Simulation summary

Compound & Space group & Case & Method & Result \\
\hline
intermetallic Pt₅ZnAl₂ & Cmmm & - & TASK & near-Fermi-level density of states (DOS, window half-width ≈ 0.2 eV) 0.153 states/eV per atom \\
calcium bismuth oxide (CaBi₂O₆) & P3̄1m & +1% biaxial (101̄0) strain at constant perpendicular cell length & HSE06 & effective mass of electrons 0.37 mₑ \\